First-principles data

(110) TiVSi4 surface (F222), 6.1 Å thick film / WC / E_vac − E_F: 4.1 eV
WMo3Se2Te6 (Pm), Bi-for-Te substitution (Bi_Te) (site 5 of 6), doped with 8.33% bismuth / rev-vdW-DF2 / calculated widest band gap in the vicinity of the Fermi level: 0.570 eV / calculated gap between the highest occupied and lowest unoccupied levels: 0.000 eV
Ti2AuCu (P4mm) / DFT-PBEsol / average DOS within approximately ±0.2 eV of the Fermi level: 0.556 states/eV per atom / average electron speed at the Fermi level: 3.909 10⁵ m/s / G_Hill: 70.22 GPa / E_VRH: 183.0 GPa / elastic stiffness constant C11: 203.6 GPa / elastic stiffness constant C12: 126.9 GPa
brucite (MgH2O2) / r2SCAN+D4 (remark: doubtful: it includes the strain energy of another functional's geometry) / E_f: -1.9 eV/atom; vs observed: formation enthalpy -924.2 kJ/mol (298 K, crystalline)